First-principles data

When the gas-phase reaction Fe(dmap)3 → Fe(dmap)2 + dmap (dmap: 1-dimethylamino-2-propoxo) is calculated with PBE0-D3(BJ), the Fe-O distance to the leaving ligand in the reactant is 1.831 Å, the Fe-N distance to the leaving ligand in the reactant is 3.712 Å, the total Wiberg-Mayer bond order to the leaving ligand is 0.61, the relaxed force constant of the bond that breaks is 278 N/m, the Bader charge on the leaving ligand in the reactant is -0.65 e and the electronic dissociation energy to unrelaxed fragments is 352 kJ/mol.